DFT results

Ca₂TiS₂Se₂ (space group I4/mmm, #139)
functional: r2SCAN
DOS near EF (about ±0.2 eV): 0.158 states/eV per atom